Compound & System & Method & Remark & Relative energy with respect to the preferred configuration with site symmetry mm2 [eV] & Average distance from Zn to its nearest neighbors [Å] & Distance of Zn from the ideal lattice position [Å] \\
\hline
crystalline Si3Ge (P-4m2) with 7.5×10²⁰ cm⁻³ of Zn impurities at 2.08% Si-site occupancy & ordered alloy, periodic array of neutral dopants, site beside 2 Si and 2 Ge, at the undoped r2SCAN lattice, a competing form, moved to the site beside 4 Si, site symmetry -42m & r2SCAN & not checked against measurements & 0.18 & 2.368 & 0.00 \\